Task: estimate the rVV10 result for rhombohedral diantimony tritelluride.
Answer: calculated gap between filled and empty levels 0.047 eV

Q: What does DFT-r2SCAN give for a neutral Sb vacancy (site 2 of 6) in InGaSb2 (space group Pm) (24-atom cell)?
A: The calculated gap between filled and empty levels is 0.000 eV.